Calculated properties

Compound  Space group  Functional  Remark  Heat of formation [eV atom⁻¹]
NbCoTe2  P3m1, trigonal  PET-OMat-S+D3(BJ) (machine-learned potential)  -  -0.4
HgZn4STe4  R3m, rhombohedral  HSE  -  -0.6
Ni7Cu2  P-31m  GGA-PBEsol  -  0.0
BiVO4  Pbcn  optB88-vdW  doubtful: it includes the strain energy of another functional's geometry  -2.2
IrRhPt4Al8  P2/m  SG4  -  -1.0
SnZrBr6  R-3, rhombohedral  r²SCAN  -  -1.4
CuAgIn4As2Te4  C222, orthorhombic  GGA-PBEsol  doubtful: it relaxed to a cell whose proportions differ from the given one's by over 8%  -0.2
TaNiSi  R-3m, rhombohedral  HSE  doubtful: it includes the strain energy of another functional's geometry  -0.2
Ag3Zn3Ga2  C2/m, monoclinic  HSE  doubtful: it includes the strain energy of another functional's geometry  0.0
Ca4Pb6As6O24BrCl  P-3, trigonal  GGA-PBEsol  -  -1.8
Au2SnBi  P-6m2, hexagonal  MS-PBEl  doubtful: it includes the strain energy of another functional's geometry  -0.2
RbKCdO2  I4mm, tetragonal  DFT-LDA  doubtful: it includes the strain energy of another functional's geometry  -1.3